AuAg3 (C2/m) was studied in r²SCAN, where its length of lattice vector a equals 9.613 angstrom, its b-axis length equals 2.900 angstrom, its unit-cell edge length c equals 5.043 angstrom, its ρ equals 12.47 g/cm^3, its mean NN distance equals 2.890 angstrom and its lattice parameter β (conventional cell) equals 99.60 deg.